Calculated properties

PdNi3In6 in P3m1 by r2SCAN meta-GGA → D(E) averaged from about 0.2 eV below to about 0.2 eV above EF 0.314 states/eV per atom
ZnPt5Rh4 in No. 123 by r2SCAN meta-GGA → D(E) averaged from about 0.2 eV below to about 0.2 eV above EF 1.389 states/eV per atom
Cu6La2Sr, (10-10) thin film, film thickness ca. 13 Å, Miller–Bravais indices {11-20} in the hexagonal parent, Ni substitution at the outermost Cu positions by GGA-PBEsol → D(E) averaged from about 0.2 eV below to about 0.2 eV above EF 0.460 states/eV per atom
Au3V(10-10) surface in No. 194, 9.9 Å thick by GGA-PBEsol (remark: not the ground state) → D(E) averaged from about 0.2 eV below to about 0.2 eV above EF 1.091 states/eV per atom, spin polarisation of the electronic states near the Fermi level 56.37 %, maximum local spin moment 2.227 μB
NiCoFe2(11-20) surface in No. 160, 3.7 Å thick by HSE06 hybrid DFT → D(E) averaged from about 0.2 eV below to about 0.2 eV above EF 0.153 states/eV per atom, spin polarisation of the electronic states near the Fermi level 27.56 %, maximum local spin moment 3.271 μB
Mo3W5 in No. 155 by GGA-PBEsol (remark: doubtful) → D(E) averaged from about 0.2 eV below to about 0.2 eV above EF 0.398 states/eV per atom
MgZr3Rh4 in R-3m, (11-20) surface, 9.1 Å film by HSE06 hybrid DFT → D(E) averaged from about 0.2 eV below to about 0.2 eV above EF 0.427 states/eV per atom
MgHf2Ni2 in P4/mbm, (100) surface, 3.6 Å film by rMS-RPBEl → D(E) averaged from about 0.2 eV below to about 0.2 eV above EF 0.829 states/eV per atom
AlPd2Pt(101) surface in No. 140, 11.1 Å thick by mBEEF → D(E) averaged from about 0.2 eV below to about 0.2 eV above EF 0.577 states/eV per atom
Y4AsTe3(100) surface in No. 139, 9.0 Å thick by GGA-PBEsol (remark: doubtful) → D(E) averaged from about 0.2 eV below to about 0.2 eV above EF 0.434 states/eV per atom
In2Co, (101) thin film, thickness ≈ 8 Å, Ir substituted for the outermost Co by r2SCAN meta-GGA (remark: doubtful: the cells may be in different spin or electronic states, so their differences needn't come from the stated change) → D(E) averaged from about 0.2 eV below to about 0.2 eV above EF 0.436 states/eV per atom
Ti2Cr2C3 in C2/m by r2SCAN meta-GGA → D(E) averaged from about 0.2 eV below to about 0.2 eV above EF 0.635 states/eV per atom